rev-vdW-DF2//r²SCAN+rVV10 predicts that H2 adsorbed on a full inhibitor layer of butanoic acid (bound by nPrCOOH + NH2* → C4H7O2* + NH3; 4.3 per nm²) on amorphous Si3N4 with 4.3 NH2 and 4.3 NH per nm² (1.16 nm² cell) (remark: r2SCAN+rVV10 missed its lab check on layers' densities and losses; one patch of a glass that a learned potential made; the slab has a lower form) has a molecular ΔE$_{ads}$ (negative for binding) of -0.11 eV.
ωB97M-V//ωB97X-D3(BJ) gives the gas-phase oxidative addition RhCl(PF3)2 + CH4 → RhH(CH3)Cl(PF3)2 (remark: this method missed its lab check on activation energies; part of the path wasn't followed, so the barrier may be higher) a Δ‡H at 298 K (singlet PES, referenced to separated reactants) of 53.3 kJ mol⁻¹.